When a neutral F vacancy defect (Vac$_{F}$) in AgCuF$_{6}$ (P312, no. 149) (24-atom supercell) is calculated with DFT (PBEsol) (remark: doubtful: the moment doesn't fit the electron count, so bands are partly filled on this k-mesh), the net spin moment of the cell is 0.680 μB and the largest spin moment on one atom is 0.606 μB.

When a neutral native Na interstitial (Na$_{i}$) in Na$_{5}$H$_{4}$F (R-3m, no. 166) (30-atom supercell) is calculated with r²SCAN+D4 (remark: doubtful), the net spin moment of the cell is 0.125 μB and the largest spin moment on one atom is 0.007 μB.

We ran r²SCAN+rVV10 on Sb on the Te site (Sb$_{Te}$) (site 1 of 3) in Ga$_{4}$Al$_{4}$Te$_{3}$Se$_{5}$ (P3m1, no. 156) (1 out of 9) (remark: doubtful) and found that its net spin moment of the cell is 0.419 μB and its largest spin moment on one atom is 0.061 μB.

We ran r²SCAN+rVV10 on Se substituting for N (3-fold site) in P4N6O (Pnnm) (1 in 24) and found that its net spin moment of the cell is 1 μB and its largest spin moment on one atom is 0.173 μB.

We ran DFT-LDA on Au on the Hg site (Au$_{Hg}$) in Cd$_{3}$HgS$_{3}$Se (Cm, no. 8) (1 out of 4) (remark: doubtful: the moment doesn't fit the electron count, so bands are partly filled on this k-mesh) and found that its net spin moment of the cell is 0.554 μB and its largest spin moment on one atom is 0.134 μB.

We ran MGGAC on Au on the Mg site (Au$_{Mg}$) in MgHfN$_{2}$ (I4$_{1}$/amd, no. 141) (1 out of 8) (remark: doubtful) and found that its net spin moment of the cell is 0.905 μB.

We ran r²SCAN+rVV10 on Co on the In site (Co$_{In}$) in In$_{6}$Ga$_{2}$PtO$_{8}$ (Fm-3m, no. 225) (1 out of 12) and found that its net spin moment of the cell is 4 μB and its largest spin moment on one atom is 2.776 μB.

When Fe on the Mg site (Fe$_{Mg}$) (4-fold site) in majindeite (Mg$_{2}$Mo$_{3}$O$_{8}$) (1 out of 4) is calculated with HSE06 hybrid DFT, the net spin moment of the cell is 4 μB.